Computed values

Calculations on monoclinic SrCr3O13P3 in P2_1/m with r2SCAN+U yield an electron occupation of the 3d subshell per chromium atom of 4.0, a centroid of the occupied Cr 3d PDOS (E_VBM = 0) of -3.10 eV, an electron occupation of the 3p subshell per phosphorus atom of 1.0, a centroid of the occupied P 3p PDOS (E_VBM = 0) of -6.96 eV, an electron occupation of the 2p subshell per oxygen atom of 5.0 and a centroid of the occupied O 2p PDOS (E_VBM = 0) of -4.63 eV.
With r2SCAN+rVV10, we obtain for rhombohedral Cs4NaCe3Se8 (cesium sodium cerium selenide) in R-3m a spin polarization of the current of 100 %.
Calculations on hexagonal ScWB4 (scandium tungsten boride) in P6/mmm with r2SCAN yield an interband part of Im ε(ω) at a photon energy of 3 eV of 14 and an interband part of Im ε(ω) at a photon energy of 5 eV of 8.5.
With r2SCAN, we obtain for cubic Cu6ScO8 (copper scandium oxide) in Fm-3m a mean Bader charge on copper atoms of 1.12 e, a mean Bader charge on scandium atoms of 2.14 e and a mean Bader charge on oxygen atoms of -1.11 e.
Calculations on tetragonal NaMnInCl6 (sodium manganese indium chloride) in P4_2nm with r2SCAN+U+rVV10 shifted to the HSE06 gap yield a refractive index n (λ → ∞) of 1.80, an ion-clamped dielectric constant of 3.25, a 589 nm refractive index of 1.84, an optical anisotropy Δn in the long-wavelength limit of 0.019, a birefringence value (Δn) at λ = 589 nm of 0.018 and an Abbe number (ν_d) of 30.
With r2SCAN, we obtain for orthorhombic La-Mg-Ni compound LaMgNi2 in Pnma an interband part of Im ε(ω) at a photon energy of 3 eV of 13 and an interband part of Im ε(ω) at a photon energy of 5 eV of 4.6.
Calculations on monoclinic AcCo2O6 (actinium cobalt oxide) in C2/m with r2SCAN+U yield a volume per atom of 12.4 Å³ per atom.
With r2SCAN, we obtain for monoclinic ordered Hf0.5Ti2.5N2 in C2/m a mean Bader charge on hafnium atoms of 2.06 e, a mean Bader charge on titanium atoms of 1.15 e and a mean Bader charge on nitrogen atoms of -1.95 e.
With r2SCAN, we obtain for tetragonal SrRuCuGe2 (strontium ruthenium copper germanide) in I-4m2 a Sr 4d PDOS at E_F (states/eV/Sr atom) of 0.38, a Ru 4d PDOS at E_F (states/eV/Ru atom) of 1.34, a Cu 3d PDOS at E_F (states/eV/Cu atom) of 0.24, a Ge 4s PDOS at E_F (states/eV/Ge atom) of 0.038 and a Ge 4p PDOS at E_F (states/eV/Ge atom) of 0.42.
With r2SCAN, we obtain for tetragonal Pt5AgGe (platinum silver germanide) in P4/mmm an interband part of Im ε(ω) at a photon energy of 0.5 eV of 84, an interband part of Im ε(ω) at a photon energy of 0.75 eV of 56, an interband part of Im ε(ω) at a photon energy of 1 eV of 37, an interband part of Im ε(ω) at a photon energy of 1.25 eV of 29, an interband part of Im ε(ω) at a photon energy of 1.5 eV of 28 and an interband part of Im ε(ω) at a photon energy of 2 eV of 20.
With r2SCAN, we obtain for trigonal CaBPO5 in P3_121 a bulk modulus B of 107 GPa.
With r2SCAN, we obtain for Sc3Mg3Zn2 in R3m a lightness (L*) of 78, a colour parameter a* of 2, a CIELAB yellow-blue coordinate b* of 0.00 and a CIELAB chroma C* of 2.